Computed values

Sc4PS4 [I4/m], neutral S vacancy, 36-atom cell / DFT-r2SCAN / density of states within about 0.4 eV of the Fermi level: 0.339 states/eV per atom
Cd2MnHgTe4 [Pmm2], Fe(Mn) defect, 1/4 substitution / Hartree-Fock / calculated widest gap near the Fermi level: 7.068 eV / calculated gap between filled and empty levels: 7.068 eV
Al4N3P [Cmc2_1], C(N) defect (site 1 of 2), 1/18 substitution / DFT (LDA) / net spin moment of the cell: 0.995 μB / largest spin moment on one atom: 0.374 μB
BaSe2S [P-42_1m], (100) surface, 10.6 Å slab / DFT-PBEsol / surface energy: 0.39 J/m2
TlGeI3 [Pnma], (010) surface, 8.6 Å slab / DFT-r2SCAN / surface energy: 0.12 J/m2
RhAsP [P21/c], (010) surface, 11.8 Å film / PET-OMAD-S (machine-learned potential) / surface energy: 1.45 J/m2
MoSi2-type Au2Al, Sb(Al) defect, 1/9 substitution / DFT-HSE06 / density of states within about 0.4 eV of the Fermi level: 0.230 states/eV per atom
α-SrSiO3 [C2/c], B(Si) defect (site 1 of 2), 1/6 substitution / HISS / calculated widest gap near the Fermi level: 3.843 eV / calculated gap between filled and empty levels: 3.260 eV / net spin moment of the cell: 1 μB / largest spin moment on one atom: 0.385 μB
BaSrTe2 [R3m], Sb substituting for Te (site 2 of 2), 1 in 14 / r2SCAN+D4 (remark: doubtful: it includes the strain energy of another functional's geometry) / substitution energy: 2.74 eV
Ga3Al4P4As3 [R3m], S(P) defect (site 2 of 4), 1/12 substitution / DFT-HSE06 (remark: doubtful) / net spin moment of the cell: 0.500 μB / largest spin moment on one atom: 0.025 μB
SrRu2Ga5 [C2/m] / GAM / calculated band gap: 0.00 eV
YCuW2O8 [P2/c], Ti(Y) defect, 1/4 substitution / r2SCAN+D3(BJ)-ATM / net spin moment of the cell: 1 μB / largest spin moment on one atom: 0.690 μB
Mg2SnZnO4 [Pm], Li(Mg) defect (site 2 of 2), doped with 12.5% lithium / DFT-HSE06 / calculated widest gap near the Fermi level: 1.266 eV / calculated gap between filled and empty levels: 0.000 eV
GdBiO3 [Cm] / DFT-PBEsol / volume: 16.9 Å³/atom
TlAu3O6 [C2/m] / DD-r2SCANH / calculated widest gap near the Fermi level: 2.440 eV / calculated gap between filled and empty levels: 2.440 eV
Ta4Ga2N [Pbam], neutral Ga vacancy, 28-atom cell / DFT-r2SCAN / density of states within about 0.4 eV of the Fermi level: 0.442 states/eV per atom
LaAg4Al2 [I4/mmm], (100) surface, 7.0 Å slab / DFT-r2SCAN (remark: doubtful) / density of states within about 0.2 eV of the Fermi level: 0.495 states/eV per atom
La2AgSi3 [Fmmm], Ba(La) defect (next to 4 Ag and 8 Si), 1/8 substitution / BEEF-vdW / density of states within about 0.4 eV of the Fermi level: 0.469 states/eV per atom
Sc2Mo2Cr7Co [Pm], well-separated dopants / HSEsol / density of states within about 0.4 eV of the Fermi level: 0.627 states/eV per atom
Fe4PtNi3 [R3m], (11-20) surface, 5.1 Å slab / PET-OMat-S (machine-learned potential) / surface energy: 2.19 J/m2
ScGa3Al3N7 [Cm], C(N) defect (site 3 of 7), 1/21 substitution / DD-r2SCANH / calculated gap between filled and empty levels: 2.260 eV / net spin moment of the cell: 1 μB / largest spin moment on one atom: 0.482 μB
HfSb2 [I4/mcm], (101) surface, 11.3 Å slab / DFT-PBEsol / surface energy: 1.19 J/m2
Ga2SbBi [I-42d] / DFT-r2SCAN / volume: 30.4 Å³/atom
HfNb2TiO8 [Pm], Se(O) defect (site 1 of 8), 1/16 substitution / DFT-HSE06 / density of states within about 0.4 eV of the Fermi level: 0.045 states/eV per atom
Ga2Al2BP5 [Cm] / PET-OMat-S (machine-learned potential) / bulk modulus: 89 GPa
BaCa3Se4 [P6_3/mmc], V(Se)^{0} defect (next to 3 Ba and 3 Ca), 48 atoms per supercell, pure elements as reference / DFT-PBEsol / defect formation energy: 4.45 eV
CrPtNi3 [C2/m], (100) surface, 19.0 Å film / HISS / density of states within about 0.2 eV of the Fermi level: 0.626 states/eV per atom
UBiTe [P4/nmm], (101) surface, 7.8 Å slab / DFT-PBEsol / density of states within about 0.2 eV of the Fermi level: 2.723 states/eV per atom / spin polarisation near the Fermi level: 84.92 % / largest spin moment on one atom: 2.531 μB
AgCd2AlS4 [I-42m] / DFT-HSE06 / energy of formation: -0.82 eV/atom
Pd5CuSe8 [I-4m2], V(Se)^{0} defect (next to 4 Pd), 28 atoms per supercell, pure elements as reference / BEEF-vdW (remark: doubtful: it includes the strain energy of another functional's geometry) / defect formation energy: 1.01 eV
Ti2AlC [R3m], (11-20) surface, 9.1 Å slab / DFT-HSE06 / work function: 2.93 eV
MgCrP2O7 [C2], neutral O vacancy (site 3 of 4), 33-atom cell / r2SCAN+rVV10 / net spin moment of the cell: 12 μB / largest spin moment on one atom: 3.353 μB